DD-PBE0 on HSE06 geometries predicts that the Al vacancy in theta-Al2O3 (charge 0, spin 3/2, on the Al site with 4 O at a mean 1.77 Å, about C2 symmetry, nucleus: Al with 6 O at 1.85 to 2.02 Å, 1.9 Å from the atom with the most spin, mean of 4 alike) (remark: the ground state is unsure; the isotropic part lacks core polarization) has an isotropic hyperfine parameter a for ²⁷Al of -8.12 MHz and a ²⁷Al dipolar hyperfine coupling b (A∥ = a_iso + 2b) of 0.40 MHz.
DD-PBE0 on HSE06 geometries predicts that the Al vacancy in wurtzite AlN (P6_3mc, hexagonal) (charge -1, spin 1, about Cs symmetry, nucleus: Al with 4 N at 1.86 to 1.90 Å, 1.89 Å from the atom with the most spin) (remark: the isotropic part lacks core polarization) has an isotropic hyperfine parameter a for ²⁷Al of -12.3 MHz and a ²⁷Al dipolar hyperfine coupling b (A∥ = a_iso + 2b) of 0.58 MHz.
PBEsol on HSE06 geometries predicts that Al substituting for Ga complexed with the Ga vacancy in hexagonal GaN (charge 0, spin 3/2, about Cs symmetry, nucleus: Al with 4 N at 1.87 to 1.91 Å, part of the defect, 4.7 Å from the atom with the most spin) (remark: the isotropic part lacks core polarization) has an isotropic hyperfine parameter a for ²⁷Al of -6.32 MHz and a ²⁷Al dipolar hyperfine coupling b (A∥ = a_iso + 2b) of 0.37 MHz.
PBEsol on HSE06 geometries gives Al substituting for Si complexed with a H interstitial in 4H-SiC (4H polytype, charge -1, spin 1/2, on the quasi-cubic site of Si, about Cs symmetry, nucleus: Al with 4 C at 1.97 to 1.99 Å, part of the defect, 2.38 Å from the atom with the most spin) (remark: this charge is never the stable one; the isotropic part lacks core polarization) an isotropic hyperfine parameter a for ²⁷Al of 27.7 MHz and a ²⁷Al dipolar hyperfine coupling b (A∥ = a_iso + 2b) of 2.12 MHz.
PBEsol on HSE06 geometries gives Al substituting for Hf in monoclinic HfO2 (P2_1/c, monoclinic) (charge 0, spin 1/2, about C1 symmetry, nucleus: Al with 6 O at 1.85 to 2.10 Å, part of the defect, 2.1 Å from the atom with the most spin) (remark: a lower, rearranged state exists; the isotropic part lacks core polarization) an isotropic hyperfine parameter a for ²⁷Al of -15.6 MHz and a ²⁷Al dipolar hyperfine coupling b (A∥ = a_iso + 2b) of 0.48 MHz.
DFT-HSE06 predicts that a substitutional Al atom complexed with a Fe interstitial in diamond cubic Si (Fd-3m, cubic) (charge 0, spin 3/2, about Cs symmetry, nucleus: Al with 4 Si at 2.38 to 2.49 Å and 1 Fe at 2.46 Å, part of the defect, 2.46 Å from the atom with the most spin) (remark: the isotropic part lacks core polarization) has an isotropic hyperfine parameter a for ²⁷Al of -3.70 MHz and a ²⁷Al dipolar hyperfine coupling b (A∥ = a_iso + 2b) of -0.66 MHz.